PuOF in P4/nmm was studied in r2SCAN, where its distance to the next valence band of its spin equals 0.26 eV.

WMnLa3O6S3 in P6_3/m was studied in r2SCAN, where its energy of formation equals -2.77 eV/atom.

Within r2SCAN, SnCo4U in F-43m is found to have a nearest neighbours (Co–Co) of 2.48 Å, a nearest neighbours (Co–Sn) of 2.92 Å and a nearest neighbours (U–Co) of 2.92 Å.

Within r2SCAN, AgRhLa in Pmma is found to have an electrons per atom (filled shells, La 5d) of 2.1, a band centre from the Fermi level (filled shells, La 5d) of -2.25 eV, an electrons per atom (filled shells, La 4f) of 0.2, a band centre from the Fermi level (filled shells, La 4f) of -1.76 eV, an electrons per atom (filled shells, Rh 4d) of 8.4 and a band centre from the Fermi level (filled shells, Rh 4d) of -2.11 eV.

Within r²SCAN+rVV10 shifted to the HSE06 gap, Am2AtBr3 in P6_3mc is found to have a refractive index at long wavelengths of 2.16, an electronic permittivity of 4.68, a refractive index at 589 nm of 2.71, a birefringence at long wavelengths of 0.231, a birefringence at 589 nm of 0.750 and an onset of direct absorption at 1 per μm of 1.97 eV.

Zn3Au2AgSc2 in P-4m2 was studied in r2SCAN, where its wavelength (dip in reflectance) equals 440 nm and its reflectance (dip in reflectance) equals 37 %.

TiMg30CuO32 in P4/mmm was studied in r²SCAN+U, where its magnetisation equals 0.019 T.

ZnPd3Y3 in Cmcm was studied in r2SCAN, where its states at the Fermi level per eV per atom of its element (Y 4d) equals 0.90, its states at the Fermi level per eV per atom of its element (Pd 4d) equals 0.16 and its states at the Fermi level per eV per atom of its element (Zn 3d) equals 0.007.

IrPdAcO6 in P-31c was studied in r2SCAN, where its sizes of spin moments (with spin-orbit coupling, Ir) equals 0.73 μB.

Within r2SCAN, YNiCu2Zn in Imm2 is found to have a resistivity times mean free path along worst axis of 14.3 ×10⁻¹⁶ Ω m².

Ga3Zr5Hf in P6_3/mcm was studied in r2SCAN, where its reflectance (450 nm) equals 51 %, its reflectance (550 nm) equals 50 %, its reflectance (633 nm) equals 49 % and its reflectance (650 nm) equals 50 %.

HoPtSb in F-43m was studied in r2SCAN (remark: 4f levels left out), where its gap slope with pressure equals 72.3 meV/GPa, its theoretical gap slope with log volume equals -8.08 eV, its theoretical least direct gap slope with log volume equals -8.08 eV and its hydrostatic bulk modulus equals 112 GPa.

MgCsSbTe3 in Cmc2_1 was studied in r²SCAN+rVV10, where its mean electron mass equals 0.20 m_e.

NpAg2BaBr8 in P-1 was studied in r²SCAN+U, where its site moments (Np) equals 3.00 μB.

Zr3CTe3 in P2_1/m was studied in r2SCAN, where its permittivity at 633 nm (ε1) equals 8.2 and its permittivity at 633 nm (ε2) equals 12.

Within r2SCAN, Zn5CuSr2 in Cmcm is found to have an interband ε2 (3 eV) of 6.5 and an interband ε2 (5 eV) of 3.8.

Tl3DyBi2S6 in C2/m was studied in r²SCAN+rVV10, where its nearest neighbours (Dy–S) equals 2.75 Å, its nearest neighbours (Bi–S) equals 2.83 Å and its nearest neighbours (Tl–S) equals 3.17 Å.

Pt2IrFe2 in Immm was studied in r2SCAN, where its nearest neighbours (Fe–Pt) equals 2.63 Å and its nearest neighbours (Fe–Ir) equals 2.65 Å.

Within r2SCAN, ScY2Ge2 in P4/mbm is found to have a unscreened plasma energy of free electrons of 2.53 eV, a least unscreened plasma energy over polarisations of 1.74 eV, a lowest plasmon of 15.17 eV, a sunlight absorbed by an opaque piece of 53 %, a daylight through a 10 nm film of 28 % and a width of hyperbolic range of 0.00 eV.

BiRh4Sb12 in Im-3 was studied in r2SCAN, where its reflectance (450 nm) equals 58 %, its reflectance (550 nm) equals 55 %, its reflectance (633 nm) equals 53 % and its reflectance (650 nm) equals 53 %.

UAgI6 in P-31m was studied in r²SCAN+rVV10, where its electrons per atom (filled shells, Ag 4d) equals 9.9, its band centre from the valence band top (filled shells, Ag 4d) equals -3.10 eV, its electrons per atom (filled shells, U 6d) equals 2.7, its electrons per atom (filled shells, U 5f) equals 2.9, its band centre from the valence band top (filled shells, U 5f) equals -0.97 eV and its electrons per atom (filled shells, I 5p) equals 5.1.

Within r²SCAN+SOC, LaMgInSe3 in Cmcm is found to have a r2SCAN gap with the coupling of 1.94 eV.

Within r²SCAN+U, SnWP2O8 in C2/m is found to have a log moment slope with log volume of 0.03 and a hydrostatic bulk modulus of 57.4 GPa.

Within r2SCAN, FeCrZr in Amm2 is found to have a plasma frequency of 1.80 eV, a rms Fermi velocity of 1.52 ×10⁵ m/s, a resistivity times mean free path of 25.3 ×10⁻¹⁶ Ω m², a lowest plasma frequency of 1.48 eV, a highest plasma frequency of 2.07 eV and a resistivity times mean free path along best axis of 20.0 ×10⁻¹⁶ Ω m².